Simulation summary

We ran HSE06 + one-dimensional multiphonon theory on platinum on a lattice site (Pt_Si) in Si (spin magnetic moments of 0 and 1 μB in charge states +2 and +1, respectively) (remark: such values missed their lab check badly, and real capture can be far faster) and found that its direct MPE hole capture cross section at room temperature (initial charge +1) is 2.6e-16 cm², its direct MPE hole capture cross section at 150 K (initial charge +1) is 9e-17 cm², its direct MPE hole capture cross section at 450 K (initial charge +1) is 3.7e-16 cm², its nonradiative hole capture coefficient at room temperature, direct multiphonon emission, for a centre initially in charge state +1 is 4e-09 cm³/s and its activation energy of the hole capture cross section near 300 K for charge state +1 is 0.03 eV.
When Pb on Ga's site in wurtzite GaN (P63mc) (net spin 0 μB at charge +1 and 1 μB at charge 0) is calculated with r2SCAN + one-dimensional multiphonon theory with HSE06 coupling (remark: from an extrapolated curve; near or past the s-wave limit, so it only shows fast capture; such values missed their lab check badly, and real capture can be far faster), the direct nonradiative multiphonon electron capture cross section at room temperature, initial charge state +1 is 7.8e-13 cm².
We ran DD-r2SCAN + one-dimensional multiphonon theory with HSE06 coupling on titanium on the silicon site (Ti_Si) in β-Si3N4 (spin magnetic moments of 1 and 2 μB in charge states -1 and -2, respectively) (remark: other routes probably dominate; depends on where the coupling is taken; such values missed their lab check badly, and real capture can be far faster) and found that its direct nonradiative multiphonon electron capture cross section at room temperature, initial charge state -1 is 2.2e-20 cm².
We ran HSE06 + one-dimensional multiphonon theory on vanadium on the gallium site in monoclinic indium gallium zinc oxide (InGaZnO4) (P2/m) (cation-ordered cell, M = 1 μB at charge +1, M = 2 μB at charge 0) (remark: the carrier changes its orbital on the way; from an extrapolated curve; depends on where the coupling is taken; such values missed their lab check badly, and real capture can be far faster) and found that its direct MPE hole capture cross section at room temperature (initial charge 0) is 2.4e-20 cm², its direct MPE hole capture cross section at 150 K (initial charge 0) is 4.4e-21 cm², its direct MPE hole capture cross section at 450 K (initial charge 0) is 1e-19 cm², its nonradiative hole capture coefficient at room temperature, direct multiphonon emission, for a centre initially in charge state 0 is 2e-13 cm³/s and its activation energy of the hole capture cross section near 300 K for charge state 0 is 0.09 eV.
When Pd on Hf's site in monoclinic HfO2 (P21/c) (net spin 2 μB at charge +2 and 1 μB at charge +1) is calculated with HSE06 + one-dimensional multiphonon theory (remark: the host also self-traps holes; such values missed their lab check badly, and real capture can be far faster), the direct MPE hole capture cross section at room temperature (initial charge +1) is 1.7e-19 cm², the direct MPE hole capture cross section at 150 K (initial charge +1) is 2.5e-21 cm², the direct MPE hole capture cross section at 450 K (initial charge +1) is 1.2e-18 cm², the nonradiative hole capture coefficient at room temperature, direct multiphonon emission, for a centre initially in charge state +1 is 1.1e-12 cm³/s and the activation energy of the hole capture cross section near 300 K for charge state +1 is 0.14 eV.
When carbon on the oxygen site (C_O) in β-Ga2O3 (3-fold Ga-coordinated O site, mean distance 1.91 Å, total magnetic moment 0 μB for q = +2 and 1 μB for q = +1, metastable configuration for q = +1) is calculated with HSE06 + one-dimensional multiphonon theory (remark: one charge is never the lowest (negative U); the host also self-traps holes; the repulsion is overstated; such values missed their lab check badly, and real capture can be far faster), the direct MPE hole capture cross section at room temperature (initial charge +1) is 3e-24 cm², the direct MPE hole capture cross section at 450 K (initial charge +1) is 9.8e-23 cm², the nonradiative hole capture coefficient at room temperature, direct multiphonon emission, for a centre initially in charge state +1 is 1.8e-17 cm³/s and the activation energy of the hole capture cross section near 300 K for charge state +1 is 0.22 eV.
When interstitial Ta in 4H-SiC (P63mc) (net spin 0 μB at charge +3 and 1 μB at charge +2) is calculated with r2SCAN + one-dimensional multiphonon theory with HSE06 coupling (remark: from an extrapolated curve; other routes probably dominate; such values missed their lab check badly, and real capture can be far faster), the direct nonradiative multiphonon electron capture cross section at room temperature, initial charge state +3 is 3.3e-22 cm².
When N on O's site in wurtzite ZnO (P63mc) (net spin 2 μB at charge +3 and 1 μB at charge +2) is calculated with HISS + one-dimensional multiphonon theory with HSE06 coupling (remark: one charge is never the lowest (negative U); from an extrapolated curve; other routes probably dominate; such values missed their lab check badly, and real capture can be far faster), the direct nonradiative multiphonon electron capture cross section at room temperature, initial charge state +3 is 1.6e-15 cm².
We ran r2SCAN + one-dimensional multiphonon theory with HSE06 coupling on yttrium on the silicon site (Y_Si) in α-quartz SiO2 (P3_221) (spin magnetic moments of 2 and 1 μB in charge states +1 and 0, respectively) (remark: it has rearranged away from the named sites; the same atoms are lower as another defect; from an extrapolated curve; other routes probably dominate; such values missed their lab check badly, and real capture can be far faster) and found that its direct MPE hole capture cross section at room temperature (initial charge 0) is 3.8e-17 cm².